First-principles data

Crystal & Symmetry & Case & Method & Remark & Formation energy (E_F = E_g/2) [eV] \\
\hline
Ca1 H1 Na1 O4 Si1 & P2_1, #4 & oxygen monovacancy (V_O), 2a (0.29, 0.69, 0.29), allowed μ_i giving the lowest defect ΔH_f & r²SCAN with HSE06 band edges & further charges may be stable & 2.47 \\
Bi3In5S12 (bismuth indium sulfide) & C2/m, #12 & tin-on-bismuth substitution (Sn_Bi), 4i site at (0.45, 0, 0.29), under the growth conditions most favorable for the defect & r²SCAN with HSE06 band edges & - & 0.37 \\
BiInTe2 (bismuth indium telluride) & R3m, #160 & tellurium monovacancy (V_Te), 3a (0, 0, 0.59), allowed μ_i giving the lowest defect ΔH_f & r²SCAN+rVV10 with HSE06 band edges & further charges may be stable; The perfect crystal gains by a distortion that a defect or a carrier set off in another calculation, so it is probably unstable at 0 K, and these numbers are for the undistorted form & 1.02 \\
RbNaS & P4/nmm & N on S's site, in the growth that favours it most & r²SCAN+rVV10 with HSE06 band edges & - & 2.40 \\
TiO2(B) & - & titanium self-interstitial (Ti_i), growth conditions giving the lowest defect formation energy & r²SCAN with HSE06 band edges & further charges may be stable & -3.70 \\
BaMgO2 (barium magnesium oxide) & P4/nmm, #129 & magnesium-on-barium antisite defect (Mg_Ba), growth conditions giving the lowest defect formation energy & r²SCAN with HSE06 band edges & - & 1.83 \\
cuspidine (Ca4Si2O7F2) & - & fluorine monovacancy (V_F), Wyckoff site 4e at 0.43, 0.51, 0.6, growth conditions giving the lowest defect formation energy & r²SCAN with HSE06 band edges & further charges may be stable & 0.17 \\
antifluorite Na2Se & Fm-3m, #225 & chlorine-on-selenium substitution (Cl_Se), growth conditions giving the lowest defect formation energy & r²SCAN+rVV10 with HSE06 band edges & - & -0.50 \\